We ran vdW-DF2 on the (11-20) face of rhombohedral Ge₄C (R-3m) (5.6 Å film) and found that its N(E) within ~0.2 eV of EF is 0.332 states/eV per atom.
When the (11-20) surface of Ti4GaSn (P-6m2) (4.6 Å film) is calculated with hybrid DFT (HSE06), the N(E) within ~0.2 eV of EF is 0.789 states/eV per atom.
We ran hybrid DFT (HSE06) on the (101) face of tetragonal Fe₂Pt₅Ni₃ (P4/mmm) (10.6 Å film) and found that its N(E) within ~0.2 eV of EF is 0.347 states/eV per atom, its near-EF spin polarization is -29.40 % and its maximum atom-resolved spin moment is 3.591 Bohr magnetons.
When the (110) surface of Pd4CuAl3 (P4/mmm) (4.3 Å film) is calculated with hybrid DFT (HSE06), the N(E) within ~0.2 eV of EF is 0.328 states/eV per atom.
When orthorhombic La₂RhPdGe₄ (Amm2) is calculated with DFT (r2SCAN), the N(E) within ~0.2 eV of EF is 0.466 states/eV per atom.
When a nanosheet of monoclinic Hf₂SnSe₅Te (Cm) (2 layers) is calculated with rVV10, the N(E) within ~0.2 eV of EF is 0.272 states/eV per atom.
When the (10-10) face of hexagonal NiZn₂Al₆ (P-62m) (17.9 Å film) is calculated with r2SCAN+rVV10 (remark: doubtful: the k-mesh, or the interpolation on it, may be too coarse), the N(E) within ~0.2 eV of EF is 0.285 states/eV per atom.
We ran DFT (r2SCAN) on tetragonal V₅Ga₃ (I-4m2) and found that its N(E) within ~0.2 eV of EF is 0.574 states/eV per atom.
We ran DFT (PBEsol) on the (100) face of tetragonal LaIrSbO (P4/nmm) (12.6 Å film) and found that its N(E) within ~0.2 eV of EF is 0.298 states/eV per atom.
When trigonal Nb₃VN₄ (P3m1) is calculated with DFT-LDA, the N(E) within ~0.2 eV of EF is 0.421 states/eV per atom.
We ran DFT (PBEsol) on the (11-20) face of rhombohedral CoNiCu₂ (R3m) (3.7 Å film) and found that its N(E) within ~0.2 eV of EF is 1.016 states/eV per atom, its near-EF spin polarization is -66.22 % and its maximum atom-resolved spin moment is 1.913 Bohr magnetons.
We ran r2SCAN+D3(BJ) on the (111) face of cubic PdIn₂ (Fm-3m) (7.3 Å film) (remark: doubtful) and found that its N(E) within ~0.2 eV of EF is 0.464 states/eV per atom.
When the (001) face of orthorhombic CaMgIn (Pnma) (8.7 Å film) is calculated with DFT (PBEsol), the N(E) within ~0.2 eV of EF is 0.879 states/eV per atom.
We ran rMS-RPBEl on the (110) face of cubic ordered Ta₀.₅Nb₀.₅W₀.₅Mo₀.₅ (F-43m) (9.1 Å film) and found that its N(E) within ~0.2 eV of EF is 0.877 states/eV per atom.
When the (0001) face of hexagonal Ca₃WN₃ (P6₃/m) (5.0 Å film) is calculated with hybrid DFT (HSE06), the N(E) within ~0.2 eV of EF is 0.627 states/eV per atom.
We ran hybrid DFT (HSE06) on the (101) face of tetragonal NbAu₂Zn₃ (P4/mmm) (5.5 Å film) and found that its N(E) within ~0.2 eV of EF is 0.423 states/eV per atom.
When the (110) face of tetragonal MoIr₃Al₂ (P4/mmm) (8.1 Å film) is calculated with hybrid DFT (HSE06), the N(E) within ~0.2 eV of EF is 0.424 states/eV per atom.
When the (11-20) surface of BaPdNiGa (R3m) (4.3 Å film) is calculated with DFT (r2SCAN) (remark: doubtful), the N(E) within ~0.2 eV of EF is 0.731 states/eV per atom.
We ran hybrid DFT (HSE06) on the (001) face of orthorhombic Pd₆NiIn₅ (Immm) (6.5 Å film) and found that its N(E) within ~0.2 eV of EF is 0.371 states/eV per atom.
When a nanosheet of monoclinic TaMo₃Se₈ (Pm) (2 layers) is calculated with rVV10, the N(E) within ~0.2 eV of EF is 0.395 states/eV per atom.
When the (110) face of monoclinic Pd₂Au₃CuSn₆ (C2/m) (12.3 Å film) is calculated with vdW-DF-C09, the N(E) within ~0.2 eV of EF is 0.449 states/eV per atom.
We ran DFT (r2SCAN) on the (100) surface of YHf2Zr3N6 (C2/m) (13.7 Å film) and found that its N(E) within ~0.2 eV of EF is 0.266 states/eV per atom.
We ran DFT-LDA on the (10-11) face of hexagonal Co₅Ge₃ (P6₃/mcm) (3.7 Å film) and found that its N(E) within ~0.2 eV of EF is 1.366 states/eV per atom, its near-EF spin polarization is -59.25 % and its maximum atom-resolved spin moment is 1.578 Bohr magnetons.
When the (110) face of orthorhombic Zr₂Ni₂In (Cmmm) (7.5 Å film) is calculated with DFT (PBEsol), the N(E) within ~0.2 eV of EF is 1.028 states/eV per atom.